DFT results

Calculations on plumbous fluoride in Fm-3m, No. 225 with r2SCAN+rVV10 yield a Pb s-orbital contribution to the top of the valence band of 37 %.

With r2SCAN, we obtain for PbZrF6 in Cmme a Pb s-orbital contribution to the top of the valence band of 32 %.

Calculations on PbHfF7 in Pm, No. 6 with r2SCAN yield a Pb s-orbital contribution to the top of the valence band of 44 %.